DFT results

hexagonal La2O3 in P-3m1, F on O's site next to a vacancy of O, charge -2, spin 3/2, on the O site with 6 La at a mean 2.73 Å and the O site with 4 La at a mean 2.39 Å, about Cs symmetry, nucleus: La with 5 O at 2.35 to 3.02 Å and 1 F at 2.91 Å, with the most spin, mean of 2 alike by HSE06 (remark: hardly checked against measurements for such a metal; the ground state is unsure; the orbital term is left out, and may be large; the isotropic part lacks core polarization) => ¹³⁹La isotropic hyperfine coupling constant 46.5 MHz, lanthanum-139 axial hyperfine parameter b (with A∥ = a + 2b) 2.78 MHz